Computed values

Compound; System; measured; Theory; Computed band gap [eV]
silicon-II; uniaxially strained by +2.4% along [110], zero transverse strain; unstrained Si (α): band gap 1.1 eV; r²SCAN; 0.0